DFT results

* V5Au (Cmmm), neutral V-on-Au antisite, 24-atom cell: r2SCAN+D3(BJ)-ATM electronic density of states near the Fermi level (within about 0.4 eV) 1.009 states/eV per atom
* O2 Rb1 Sc1 (I-42d): SevenNet-0 (machine-learned potential) elastic constant C44 26.17 GPa, Poisson's ratio νH in the Hill approximation 0.314, aggregate compressional wave velocity VP 4.560 km s⁻¹, transverse wave speed cT in a polycrystalline solid 2.375 km s⁻¹, Debye temperature (elastic) 292.2 K
* Ba1 F6 In1 V1 (P3m1), neutral Va_F center (site 1 of 2), 27-atom supercell, referenced to the pure elements: PBEsol defect formation enthalpy ΔHf 4.89 eV
* ullmannite-type IrSbSe (P2₁3): r2SCAN optical absorption threshold at 10 per micron 1.969 eV, reflectance at 589 nm 47.57 %, real part of the complex refractive index at 589 nm 5.331, real part of the complex refractive index at 193 nm 1.873, k at 193 nm 2.396
* Al2 As7 Ga5 (Imm2), neutral v_Ga center (site 1 of 3), 28-atom supercell, referenced to the pure elements: LDA (remark: doubtful: it includes the strain energy of another functional's geometry) defect formation enthalpy ΔHf 3.52 eV
* Ni1 Si2 Zr1 (Cmcm), Cu_Ni center, 1-in-8 replacement: HISS electronic density of states near the Fermi level (within about 0.4 eV) 0.198 states/eV per atom
* Cd5 Pb3 Se4 Sn2 Te6 (C2): LDA (remark: doubtful: it includes the strain energy of another functional's geometry) E_form -0.31 eV atom⁻¹
* Ag1 Se3 Sn2 Te1 (R-3m), neutral Nᵢ center, supercell of 28 atoms: PBEsol electronic density of states near the Fermi level (within about 0.4 eV) 0.296 states/eV per atom